Ag₃SF (space group R3, rhombohedral) by r²SCAN -> unit-cell parameter a 6.127 Å, cell length c 8.901 Å, crystallographic density D_x 6.449 g cm⁻³, ⟨d_NN⟩ 2.341 Å
TaVCu6Zn4 (space group I4/mmm) by r²SCAN -> unit-cell parameter a 3.756 Å, cell length c 21.82 Å, crystallographic density D_x 9.438 g cm⁻³, ⟨d_NN⟩ 2.586 Å, shortest Cu–neighbor distance in the first coordination shell 2.570 Å, first-shell Cu bond distance (max.) 2.696 Å
ordered In₀.₄Al₀.₆N (space group R3m, rhombohedral), (0001) in-plane biaxial strain of +2% by r²SCAN -> unit-cell parameter a 3.321 Å, cell length c 40.14 Å, crystallographic density D_x 4.945 g cm⁻³, ⟨d_NN⟩ 1.940 Å, shortest In–neighbor distance in the first coordination shell 2.103 Å, first-shell In bond distance (max.) 2.184 Å
tin(IV) sulfide (space group P2₁, monoclinic) by HSE -> unit-cell parameter a 6.094 Å, lattice parameter b 10.66 Å, cell length c 6.431 Å, crystallographic density D_x 3.286 g cm⁻³, ⟨d_NN⟩ 2.401 Å, interaxial angle β in the conventional cell 117.8 ° [expt.: SnS2 (P-3m1): density = 4.5 g/cm³ (288 to 298 K)]
NaLi₂BrI₂ (space group I4/mmm, tetragonal), at 1 GPa by r²SCAN -> unit-cell parameter a 4.165 Å, cell length c 17.96 Å, crystallographic density D_x 3.952 g cm⁻³, ⟨d_NN⟩ 2.876 Å, shortest I–neighbor distance in the first coordination shell 2.954 Å, first-shell I bond distance (max.) 3.138 Å
TiTaAuC (space group R3m, rhombohedral) by r²SCAN -> unit-cell parameter a 3.109 Å, cell length c 20.53 Å, crystallographic density D_x 12.69 g cm⁻³, ⟨d_NN⟩ 2.321 Å
N (space group Immm), at 6 GPa by r2SCAN+D3(BJ) -> unit-cell parameter a 3.067 Å, lattice parameter b 4.120 Å, crystallographic density D_x 1.757 g cm⁻³, ⟨d_NN⟩ 1.105 Å, shortest N–neighbor distance in the first coordination shell 1.105 Å, first-shell N bond distance (max.) 1.105 Å [expt.: N2 (solid, Pa-3) at ambient pressure: density = 1.026 g/cm³ (solid at low temperature)]
Sc₃Ru₂Tl (space group P4/mmm, tetragonal) by r²SCAN -> unit-cell parameter a 3.282 Å, cell length c 10.29 Å, crystallographic density D_x 8.111 g cm⁻³, ⟨d_NN⟩ 2.811 Å, average distance from Ru to its 8 nearest neighbors 2.778 Å